r²SCAN gives ZnLa3Si3 (space group Imm2) a ratio of the two largest principal plasma energies (smaller/larger) of 0.44, a solar absorptivity of a planar surface of 50 %, a visible light transmittance of a film 200 nm thick of 0.00 %, a plasmonic quality factor −ε1/ε2 at 555 nm of 0.00, a R(555 nm) of 45 % and a difference in reflectivity between polarization directions at a wavelength of 555 nm of 12 points.
r2SCAN+rVV10 gives Sc4GaTe3 (space group P2/c) a ratio of the two largest principal plasma energies (smaller/larger) of 0.96, a solar absorptivity of a planar surface of 58 %, a visible light transmittance of a film 10 nm thick of 42 %, a plasmonic quality factor −ε1/ε2 at 633 nm of 0.00, a R(633 nm) of 39 % and a difference in reflectivity between polarization directions at a wavelength of 633 nm of 5 points.
r²SCAN predicts that ZrHfN (space group Pmn21) has a ratio of the two largest principal plasma energies (smaller/larger) of 0.69, a solar absorptivity of a planar surface of 50 %, a visible light transmittance of a film 10 nm thick of 36 %, a plasmonic quality factor −ε1/ε2 at 633 nm of 0.00, a R(633 nm) of 46 % and a difference in reflectivity between polarization directions at a wavelength of 633 nm of 12 points.
r2SCAN+rVV10 gives Cu3ZrSi2 (space group C2/m) a ratio of the two largest principal plasma energies (smaller/larger) of 0.94, a solar absorptivity of a planar surface of 45 %, a visible light transmittance of a film 10 nm thick of 23 %, a plasmonic quality factor −ε1/ε2 at 633 nm of 0.00, a R(633 nm) of 49 % and a difference in reflectivity between polarization directions at a wavelength of 633 nm of 3 points.